DFT results

unmodified platinum (111), ordered monolayer of the phosphonic acid C6H7O3P (R-PO(OH)2 → RPO3* + H2, R = phenyl) | optB88-vdW on rev-vdW-DF2 geometries (remark: not checked against measurements; a small difference, which magnifies errors) | reaction energy per additional molecule as coverage goes from 3.75 to 4.28 nm⁻² (negative if favourable): -1.0 eV | reaction energy per additional molecule as coverage goes from 4.28 to 5.00 nm⁻² (negative if favourable): -0.6 eV